Calculated properties

At the DFT (r2SCAN) level, orthorhombic LiSc2O3 (space group Cmmm, No. 65) shows an elongation of the equilibrium shape of 1.04, a flatness of the equilibrium shape of 1.023, a mean surface energy of the equilibrium shape of 1.15 J/m², a formation energy of a 5 nm particle of -3.108 eV per atom and a sphericity of the equilibrium shape of 0.85.
At the r2SCAN+U+rVV10 level, orthorhombic CoCrTeO6 (space group P21212, No. 18) shows a shear modulus of 37 GPa and a Young's modulus of 94 GPa.
According to DFT (r2SCAN), orthorhombic Sc4MgAg3 (space group Pmmm, No. 47) has a density of 5.32 g/cm³, an energy above competing phases of 10 meV/atom, a cohesive energy of 3.51 eV/atom and a states at Fermi level of 0.79 per eV per atom.
At the r2SCAN, against HSE06's band edges level, a Ge-on-Zn antisite defect in tetragonal ordered ZnGe0.5Si0.5P2 (space group I-4, No. 82) shows a defect's deepest level, from the nearer band edge of 0.83 eV.
According to r2SCAN+U, tetragonal MnGeO4 (space group I41md, No. 109) has a net moment of 0.00 μB/atom.
At the DFT (r2SCAN) level, monoclinic Ba5Ru2O9(O2) (space group C2/c, No. 15) shows a largest atomic moment of 1.42 μB, a magnetisation of 0.00 T and a lead of parallel spins over the best other order of -36 meV per magnetic atom.
According to r2SCAN+rVV10, a (11-20) slab of rhombohedral ordered Hg0.2Cd0.8Te (space group R3m, No. 160) has a surface energy of 0.35 J/m2.
At the DFT (r2SCAN) level, a (1-10) slab of triclinic Mo11RhSi24 (space group P1, No. 1) shows a surface energy of 1.68 J/m2.
At the DFT (r2SCAN) level, triclinic CrZr7O16 (space group P1, No. 1) shows a bulk modulus of 202 GPa.
At the DFT (r2SCAN) level, triclinic NaLaPdO3 (space group P-1, No. 2) shows a density of 6.02 g/cm³, an energy above competing phases of 156 meV/atom and a cohesive energy of 4.97 eV/atom.
According to DFT (r2SCAN), monoclinic Zr6C3O2 (space group C2/m, No. 12) has a shear modulus of 117 GPa and a Young's modulus of 292 GPa.
At the evGW0 level, orthorhombic MgZn2Se3 (space group Imm2, No. 44) shows a theoretical band gap of 3.49 eV.
At the DFT (r2SCAN) level, orthorhombic Pd3In2P (space group Cmcm, No. 63) shows a volume of 17.9 Å³/atom.
According to DFT (r2SCAN), the (001) surface of NaNb3O8 (space group Pmmn) has an ionization energy of 6.95 eV.
At the DFT (r2SCAN) level, a S interstitial defect in tetragonal Co14Ni (space group P42/mnm, No. 136) shows a binding energy of one added S atom of -1.29 eV, a volume that one added S atom takes up of 16.0 Å³ and a change of the cell's net moment with one S atom added of -0.57 μB.
At the r2SCAN+rVV10 level, tetragonal Tl7Bi (space group I4/mmm, No. 139) shows a bulk modulus of 37 GPa.